Calculated properties

tetragonal Y₂MgGa₉ (P4/mmm) / r²SCAN / ρλ figure of merit along the worst transport axis: 12.3 ×10⁻¹⁶ Ω m²
orthorhombic PuWC₂ (Pnma) / r²SCAN / plutonium 6d occupation number per atom: 2.4 / plutonium 5f occupation number per atom: 5.1 / barycentre of the filled part of the Pu 5f band referenced to the Fermi energy: -1.47 eV / tungsten 5d occupation number per atom: 4.5 / carbon 2p occupation number per atom: 3.1 / barycentre of the filled part of the C 2p band referenced to the Fermi energy: -3.70 eV
Ca2Zn5Ge (Cmcm) / r²SCAN / zinc 3d occupation number per atom: 10 / barycentre of the filled part of the Zn 3d band referenced to the Fermi energy: -7.40 eV / germanium 4s occupation number per atom: 1.8 / barycentre of the filled part of the Ge 4s band referenced to the Fermi energy: -8.28 eV / germanium 4p occupation number per atom: 4.1 / barycentre of the filled part of the Ge 4p band referenced to the Fermi energy: -2.08 eV
anti-Th3P4-type Tb₄Bi₃ / r²SCAN+rVV10 / formation energy per atom: -0.97 eV/atom
trigonal CsMo₃I₃Cl₄ (P3̄1c) / r²SCAN+U+rVV10 / chlorine 3p occupation number per atom: 5.2 / centre of gravity of the occupied Cl 3p states with respect to the top of the valence band: -4.45 eV
monoclinic C₈H₁₂BGaIN₄S₂ (C2/m) / r²SCAN+rVV10 / average I Bader charge: -0.51 e
BiCuSCl2 (Cmcm) / r²SCAN / electric field gradient Vzz at Cl: 4.97 ×10²¹ V/m² / Cl-site field-gradient asymmetry parameter: 0.14 / absolute value of the nuclear quadrupole coupling constant of chlorine: 9.82 MHz / max. NQR freq. (Cl): 4.93 MHz
Ti10VBi5 (I422) / r²SCAN / electric field gradient Vzz at V: 3.78 ×10²¹ V/m² / V-site field-gradient asymmetry parameter: 0.03 / absolute value of the nuclear quadrupole coupling constant of vanadium: 4.75 MHz / max. NQR freq. (V): 1.02 MHz
trigonal Rb₂Sn₂SbAs (P3m1) / r²SCAN+rVV10 / rubidium 4p occupation number per atom: 6.0 / centre of gravity of the occupied Rb 4p states with respect to the top of the valence band: -12.33 eV / tin 5s occupation number per atom: 1.6 / centre of gravity of the occupied Sn 5s states with respect to the top of the valence band: -6.74 eV / tin 5p occupation number per atom: 2.5 / centre of gravity of the occupied Sn 5p states with respect to the top of the valence band: -2.55 eV
tetragonal Mg₃Cu₅ (P4/mmm) / r²SCAN / imaginary dielectric function ε2 (interband only) at 0.5 eV: 60 / imaginary dielectric function ε2 (interband only) at 0.75 eV: 26 / imaginary dielectric function ε2 (interband only) at 1 eV: 13 / imaginary dielectric function ε2 (interband only) at 1.25 eV: 7.3 / imaginary dielectric function ε2 (interband only) at 1.5 eV: 4.9 / imaginary dielectric function ε2 (interband only) at 2 eV: 5.7
Hf2TaIn (P4/mmm) / r²SCAN (remark: metallic, and in good metals electrons carry most of the heat) / carrier thermal conductivity LσT at 300 K calculated with PBEsol: 17 W m-1 K-1 / bulk/shear modulus ratio: 2.81 / vl: 3.73 km s⁻¹ / transverse speed of sound: 1.83 km s⁻¹ / Debye velocity: 2.06 km s⁻¹ / Debye characteristic temperature: 223 K / amorphous limit of the lattice thermal conductivity: 0.54 W m-1 K-1
orthorhombic Mg₂GeO₄ (magnesium orthogermanate) (Fddd) / r²SCAN / NN Ge–O separation: 1.75 Å / NN Mg–O separation: 2.00 Å